First-principles data

PET-MAD-S 1.6 (machine-learned potential) gives the zirconium tantalum carbide ZrTaC₂ [P4/mmm] ((001) in-plane biaxial strain of -1.6%) an energy relative to the unstrained cell of 12.26 meV/atom and a mean in-plane stress, positive in tension of -10.61 GPa.